Calculated properties

| formula | space group | system | method | remark | result |
|---|---|---|---|---|---|
| hexagonal H3HoO3 | - | (11-20) slab, outermost layer 2 H, subsurface O and O, from the bulk band edges | hybrid DFT (HSE06) | 4f levels left out | electron affinity 1.03 eV |
| intermetallic ErPtAl | Pnma, orthorhombic | (100) slab, outermost layer Er, subsurface Al | DFT (r2SCAN) | - | tensile surface stress averaged over directions 1.4 N/m |
| bismuth molybdenum oxide BiMoO4 | Cmcm, orthorhombic | - | r²SCAN+U | - | energy of formation -1.76 eV per atom |
| AlCuSTe | Cc, monoclinic | Ni on the Cu site | r²SCAN with HSE06 band edges | - | transition level above valence band (+1/0) 0.62 eV; transition level below conduction band (+1/0) 1.86 eV; transition level above valence band (0/-1) 1.72 eV; transition level below conduction band (0/-1) 0.76 eV |
| cesium zinc hydride Cs3ZnH5 | I4/mcm, tetragonal | Cu in an interstitial position, at the chemical potential limit most favorable to the defect | r²SCAN with HSE06 band edges | - | formation energy with Fermi level in mid gap 1.39 eV |
| Ag6Mo10O33 | P-1 | interstitial Ag, in equilibrium with the phases into which the crystal would decompose | r²SCAN with HSE06 band edges | further charges may be stable | formation energy with Fermi level in mid gap 0.11 eV |
| YbPo | Fm-3m | (100) surface, ending in YbPo over YbPo | r²SCAN+rVV10 | - | work function 2.90 eV |
| BaZnAsF | P4/nmm | (100) surface, ending in BaZnAsF over BaZnAsF | DFT (r2SCAN) | - | tensile surface stress averaged over directions 0.2 N/m |
| zinc manganese oxide ZnMn4O8 | R-3m, rhombohedral | (0001) slab, outermost layer a half layer of Zn, subsurface 4 O | DFT (r2SCAN) | - | outer atoms move out from slab middle (Zn) -0.02 Å |
| lanthanum copper nitride La3CuN3 | P4/mmm, tetragonal | (110) slab, outermost layer La3CuN3, subsurface La3CuN3 | DFT (r2SCAN) | - | surface energy 0.79 J/m² |
| KAgO | I4/mmm | interstitial H, in the growth that favours it most | r²SCAN with HSE06 band edges | - | formation energy with Fermi level at valence band top (charge +1) 0.28 eV; formation energy with Fermi level at valence band top (charge -1) 4.84 eV |
| scandium molybdenum oxide Sc6MoO12 | R-3, rhombohedral | Mg on the Sc site | r²SCAN with HSE06 band edges | - | unpaired electrons (charge +2) 1; unpaired electrons (charge +1) 0.00; unpaired electrons (charge -1) 0.00 |
| chalcopyrite CuInS2 | I-42d | In on Cu's site, in the growth that favours it most | r²SCAN with HSE06 band edges | further charges may be stable | formation energy with Fermi level in mid gap 0.48 eV |
| GaAlF6 | R-3 | Ga on Al's site, in the growth that favours it most | r²SCAN with HSE06 band edges | - | formation energy with Fermi level in mid gap 0.18 eV |
| B-O5Ta2 | - | As on the Ta site | hybrid DFT (HSE06) | - | emission width at 300 K (electron capture at charge +1) 0.79 eV |
| barium zirconium nitride BaZrN2 | P4/nmm, tetragonal | K on the Ba site | r²SCAN with HSE06 band edges | - | transition level above valence band (0/-1) 0.01 eV; transition level below conduction band (0/-1) 2.06 eV |